Computed values

| Formula | Space group | System | Functional | Density of states within about 0.4 eV of the Fermi level [states/eV per atom] |
|---|---|---|---|---|
| Zr2Hf2O | P4/mmm, no. 123 | neutral Hf vacancy (VHf) (12-fold site), simulation box of 40 atoms | rev-vdW-DF2 | 0.843 |